Calculated properties

Compound & System & Theory & Remark & Result \\
\hline
Al2O3 (amorphous) contacted on both sides by TiN(001) & O atom (bonded to 2 Al at 1.76 to 1.79 Å and 1 Ti at 2.18 Å; 2.1 Å into the amorphous Al2O3 from the electrode's outer plane) in a stack & LAK ΔSCF on r²SCAN geometries & atoms' shifts narrowly missed their lab check; one small model of the interface; the stack has a lower, rebuilt form; the shift's zero is unsure by a few tenths of an eV & E_B − ⟨E_B⟩ for O 1s (average taken in amorphous Al2O3, 3–5.5 Å from the metal) -1.57 eV \\
SiGe:C (F-43m, [C] = 1.5×10²¹ cm⁻³, 6.25% of the Ge sublattice) & atomically ordered alloy, neutral dopants on a regular lattice, r2SCAN cell of the dopant-free crystal, SOC off & HSE06 on r²SCAN geometries & not checked against measurements & conduction electron group velocity as a fraction of the undoped band's at the filling level for one electron per dopant atom, corrected for folding by the dopant superlattice 0.96; conduction-band spectral weight after unfolding, at the energy one electron per impurity atom would reach 89 %; C contribution to the conduction band at the energy reached by filling it with one electron per dopant 2.5 %; percentage contribution of the replaced atom to the undoped conduction band, at the level it would fill to if each dopant gave one electron 3.3 % \\
gas-phase reaction [GaCl2(OAc)]2 → 2 GaCl2(OAc) & - & a collision-limit estimate on ωB97M(2)//PBE0-D3(BJ) & not checked against measurements & log10(k∞,max/s⁻¹) at 200 °C 9.5; log10(k∞,max/s⁻¹) at 300 °C 11.5; log10(k∞,max/s⁻¹) at 400 °C 12.9 \\
gaseous GeMe3(OSiH3)⁺ & doublet, cation of: trimethyl(siloxy)germane & ωB97X-D3(BJ) & - & shortest centre–ligand Ge–C bond distance 1.914 angstrom; max. central atom-ligand distance d(Ge-C) 2.288 angstrom; distance between the germanium and oxygen atoms 1.722 angstrom; minimum bond angle θ(C–Ge–C) 100 °; largest ∠C–Ge–C 126 °; minimum C-Ge-O angle 95 ° \\
β-silicon nitride & vacant N site (Va_N), charge -2, spin 1/2, on the N site with 3 Si at a mean 1.74 Å, about Cs symmetry, nucleus: N with 3 Si at 1.71 to 1.82 Å, 3.79 Å from the atom with the most spin, mean of 2 alike & DD-PBE0 on HSE06 geometries & - & ¹⁴N isotropic hyperfine coupling constant 37.8 MHz; ¹⁴N anisotropic hyperfine constant b (A∥ = a + 2b) 1.64 MHz; ¹⁴N nuclear quadrupole coupling constant -2.22 MHz; Voronoi atomic spin population ρ 0.053 electrons \\
Mo(110)-(2×1) with 0.5 ML of O in threefold hollow sites & C atom (bonded to O and Ru, and to 3 Mo of the surface) of intact adsorbed tricarbonyl(1,3-cyclohexadiene)ruthenium, coverage = 0.89/nm2 & PBEsol ΔSCF on r²SCAN+rVV10 geometries & its lab check passed, but had no case like this; at best metastable, as a reacted form is lower & C 1s binding energy (referenced to the Fermi level, calibrated to one measured line) 285.01 eV \\
(Li, Ga)-codoped w-ZnO with Li on 25% and Ga on 25% of cation sites & 0 GPa, Zn24Li12Ga12O48 quasirandom supercell, single configuration & hybrid DFT (HSE06) & the same calculation in r2SCAN+rVV10 missed its lab check & ε_∞,⊥ 3.41; extraordinary component of the high-frequency dielectric tensor, E ∥ c 3.46 \\
alpha-alumina & defect pair of a C atom occupying an O lattice site and the H interstitial (C_O–H_i), charge 0, spin 1/2, about C1 symmetry, nucleus: O with 4 Al at 1.86 to 1.99 Å, 2.72 Å from the atom with the most spin & r²SCAN on HSE06 geometries & in a test radical the isotropic part was over 25% off the all-electron value & isotropic part of the ¹⁷O hyperfine tensor -14.8 MHz; anisotropic part b of the ¹⁷O hyperfine interaction (A∥ = a_iso + 2b) -6.51 MHz \\
amorphous In2O3 & In atom (bonded to 5 O at 2.06 to 2.21 Å), defect-free, melt-quenched sample 3 & DFT (r2SCAN) & such values missed their lab check, which had only other elements; a learned potential made the glass & C_Q(¹¹⁵In) -227 MHz; asymmetry parameter η of the electric field gradient tensor 0.38 \\
the reaction CCHC(CHC)CHC* → CCHCCHC* + CHC* on Co(0001) & - & r²SCAN+rVV10//rev-vdW-DF2 & the same calculation in rev-vdW-DF2 missed its lab check; its magnetic state may differ from rev-vdW-DF2's & activation energy from the adsorbed reactant 1.20 eV \\
amorphous In-Ga-Zn oxide (In:Ga:Zn = 1:4:1) & Ga atom (bonded to 4 O; 2.46 Å from the defect) at an O vacancy holding two H (charge 0; as two H on metals; the missing O was bonded to 1 In and 2 Ga; nearest metals Ga at 2.1 Å, Ga at 2.4 Å, In at 2.5 Å, Ga at 2.9 Å and Ga at 3.3 Å) & DFT (r2SCAN) & such values missed their lab check; a learned potential made the glass & ⁷¹Ga C_Q 27.2 MHz; asymmetry parameter η of the electric field gradient tensor 0.29 \\
Si(111), with one H on each top Si atom & etch step (*Si)GeH(OH)2 + HCl(g) → *SiH + GeHCl(OH)2(g) (HCl breaking the last Ge-Si back bond), 1.15 nm² cell & r²SCAN+rVV10 & - & outward dipole moment of the cell at the TS relative to the unreacted surface -0.25 e Å; partial atomic charge (Hirshfeld) of the reacting Si in the transition structure 0.05 e; partial atomic charge (Hirshfeld) of the reacting Ge in the transition structure 0.46 e; partial atomic charge (Hirshfeld) of the reacting Cl in the transition structure -0.22 e; partial atomic charge (Hirshfeld) of the reacting H in the transition structure -0.02 e; shift in the out-of-plane dipole per cell relative to the pre-step surface (positive toward vacuum, after reaction and loss of any volatile product) 0.03 e Å \\